half-Heusler LiAlSi | DFT-HSE06 | theoretical bandgap 0.48 eV
Rb2Hg6S7 [P42nm] | r2SCAN+rVV10 | G-modulus 13 GPa | Young modulus 34 GPa